Calculated properties

Q: What does r2SCAN ΔSCF on r2SCAN+rVV10 geometries give for a C atom (in C5HF6O2; bonded to O and 2 C; one of 2 alike) of reacted hexafluoroacetylacetone (enol) (split into C5HF6O2 (on Ti) and H (on O)) on bare (101) surface of anatase TiO2 (surface coverage 0.86 nm⁻²) (remark: its lab check passed, but had no case like this; other products may be lower; less sure, as electrons probably drifted into a level that the hole pulls down)?
A: The core-level C 1s binding energy (from the vacuum level of the adsorbate-free surface, calibrated to one measured line) is 292.91 eV.

Task: estimate the r2SCAN+rVV10 result for a freestanding (112)-oriented tetragonal ZrO2 (P42/nmc) thin film with a thickness of 16 cation layers (3.6 x 3.6 x 5.2 Å reference cell for hkl, uncovered surfaces) (remark: not checked against measurements).
Answer: mean cation Bader charge in cation layer 7 (counted from the surface, mean of both faces) 2.69 e and mean cation Bader charge in cation layer 8 (counted from the surface, mean of both faces) 2.69 e

Task: estimate the optB88-vdW//rev-vdW-DF2 result for CH3NCCH2 on Si-terminated RhSi(011) (MnP prototype, axes b < a < c) (remark: the same calculation in rev-vdW-DF2 missed its lab check).
Answer: adsorption energy (negative if bound) -2.18 eV and formation energy (against CH4(g), NH3(g) and H2(g)) 2.84 eV

Task: estimate the r2SCAN+rVV10 result for Ti_Hf in free-standing monolayer 1T-HfS2 (remark: such values missed their lab check).
Answer: transition level above valence band (-1/-2) 2.15 eV, transition level below conduction band (-1/-2) -0.52 eV and transition level relative to the vacuum level (-1/-2) -4.56 eV

Task: estimate the transition-state theory on RPBE//r2SCAN+rVV10 result for the etch step (*O)2Si(CH3)2 + H2O(g) → (*O)2Si(CH3)(OH) + CH4(g) (H2O replacing CH3) on amorphous SiO2 slab with 4.1 Si-bound CH3 groups per nm² of surface (cleavage of the 1.85 Å bond of the Si initially coordinated by O at 1.64 and 1.65 Å and C at 1.84 and 1.85 Å, cell area 1.45 nm²) (remark: r2SCAN+rVV10 missed its lab check on barriers; may include the release of crowding strain; one patch of a glass that a learned potential made; one site of one small amorphous model).
Answer: log10 of the rate of crossing the barrier in s⁻¹ (from the gas at 1 Torr, per free site, 25 °C) -36.0, log10 of the rate of crossing the barrier in s⁻¹ (from the gas at 1 Torr, per free site, 250 °C) -19.7 and log10 of the rate of crossing the barrier in s⁻¹ (from the gas at 1 Torr, per free site, 600 °C) -10.9

Q: What does GGA-PBEsol give for rutile TiO2 with 2 Al for Ti and 1 O vacancy in 16 formula units (lowest arrangement found, (100) film clamped to the lattice of RuO2, space group P1) (remark: not checked against measurements; the rutile cell can't hold a distortion that may lower it)?
A: The strain energy relative to the stress-free cell is 79.9 meV per formula unit, the mean in-plane stress (positive if tensile) is 6.2 GPa, the strain imposed on the film's plane through the basal lattice constant (positive if tensile) is -2.48 % and the strain imposed on the film's plane through lattice constant c (positive if tensile) is 5.49 %.

Task: estimate the r2SCAN meta-GGA result for charge-compensated Mg-doped tetragonal ZrO2 (P42/nmc) with Mg on 6.25% of cation sites and vacancies on 3.12% of O sites (fully relaxed, single Zr30Mg2O62 SQS) (remark: the same calculation in r2SCAN+rVV10 missed its lab check).
Answer: mean static permittivity (at fixed strain) 43.2, lowest principal static permittivity (at fixed strain) 20.6, middle principal static permittivity (at fixed strain) 48.5 and highest principal static permittivity (at fixed strain) 60.3

Q: What does HSE06 hybrid DFT give for the Hg_Mg defect in periclase (magnesium oxide) (energetically preferred configuration in each charge state) (remark: the supercell may bias an open shell's anisotropy; not checked against measurements)?
A: The slope of the formation energy with tensile biaxial strain in the (001) plane (charge +2, Fermi level at the valence band top) is -161 meV/% and the slope of the formation energy with tensile strain under uniaxial stress along [110] (charge +2, Fermi level at the valence band top) is -77 meV/%.

Q: What does TASK on r2SCAN+rVV10 geometries give for a ferroelectric Pca2_1 Hf0.5Zr0.5O2(001) film sandwiched between Mo(110) electrodes under short-circuit conditions (8 cation monolayers of ordered alloy, misfit taken up by straining the bcc Mo, abrupt interfaces, no domain walls, 1/2 ML of F added at the top interface (ML = one per outermost cation), downward polarization referred to cubic fluorite) (remark: not checked against measurements)?
A: The shift of the top interface's electron barrier from the stoichiometric interface's is -0.23 eV.

Task: estimate the HISS result for V_O filled by two H in low-density amorphous InGaZnO4 (mass density 5.53 g/cm³) (averaged across sites, EF at the CBM, relative to half the O2 and half the H2 energies) (remark: a learned potential made the glass; not checked against measurements).
Answer: formation energy (charge +2) 3.61 eV and formation energy (charge 0) 3.68 eV

Q: What does PBE0-D3(BJ)//ωB97X-D3(BJ) give for the electron-attachment-induced cleavage of vapor-phase AsH(SiH3) into neutral As(SiH3) and the atomic hydrogen anion (remark: not checked against measurements)?
A: The thermochemical threshold energy at 0 K is 2.28 eV.

Task: estimate the PW6B95-D3(BJ)//ωB97X-D3(BJ) result for the gas-phase oxygen atom transfer reaction RuO4 + CO → RuO3 + CO2 (remark: the same calculation in ωB97M-V missed its lab check on transition metals' reaction enthalpies).
Answer: reaction enthalpy at 298 K -195.2 kJ/mol

Task: estimate the harmonic transition-state theory on RPBE//rev-vdW-DF2 result for the Ti(NH2)(HI)I* fragmentation step giving Ti(NH2)I* + HI* on a TiN(100) slab with an N/Ti mixed termination.
Answer: log10 of the forward rate constant in s⁻¹ (200 °C) 11.2, log10 of the forward rate constant in s⁻¹ (300 °C) 11.6, log10 of the forward rate constant in s⁻¹ (400 °C) 11.7 and log10 of the backward rate constant in s⁻¹ (300 °C, per site at unit coverages) 12.9

Task: estimate the ωB97X-D3(BJ) result for gaseous BCl2(AsH3) (name: (arsine)dichloroboron).
Answer: zero-point energy 0.836 eV, lowest harmonic wavenumber 134 cm-1 and highest harmonic wavenumber 2378 cm-1

Q: What does DD-PBE0 give for oxygen interstitial (O_i) in amorphous In-Ga oxide with In:Ga = 1:2 (site that forms a peroxide in charge state 0, with one O bonded to Ga at 1.97 and 1.99 Å and the other to Ga at 2.13 Å and In at 2.23 Å) (remark: a learned potential made the glass; not checked against measurements, and a related check on crystals missed; one site in one model)?
A: The transition level below conduction band (0/-2) is 1.43 eV and the transition level above valence band (0/-2) is 2.57 eV.

Task: estimate the HISS result for interstitial O in amorphous Ga-Zn oxide (Ga:Zn = 1:5) (at a site where it rests at charge 0 as a peroxide ion, with O bonded to Zn at 2.01 Å, Zn at 2.05 Å, Zn at 2.08 Å, and O bonded to Zn at 2.00 Å, Zn at 2.14 Å) (remark: a learned potential made the glass; not checked against measurements, and a related check on crystals missed; a single hole may be bound too weakly; one site in one model; a lower form of another sort isn't counted).
Answer: transition level below conduction band (0/-1) 0.70 eV and transition level above valence band (0/-1) 2.77 eV